When scheelite-type ZrSiO4 (+1% equibiaxial strain in (001)) is calculated with HSE06@PBE, the calculated smallest direct gap is 6.321 eV.
We ran rVV10 on monoclinic zirconium platinum sulfide (ZrPtS4) (space group C2/m) and found that its hole mass (harmonic mean over directions) is 0.854 m_e.
When tetragonal Sc6InB2Sb (space group P4/mmm) is calculated with PET-OMAD-S (machine-learned potential), the shear modulus (Hill average) is 65.86 GPa, the Young's modulus (Hill average) is 155.7 GPa, the elastic constant C11 is 188.2 GPa, the elastic constant C12 is 28.52 GPa, the elastic constant C13 is 27.80 GPa and the elastic constant C33 is 189.0 GPa.
We ran PBE+D3(BJ) on trigonal Al4Se3S (space group P3m1) and found that its energy of formation is -0.71 eV/atom.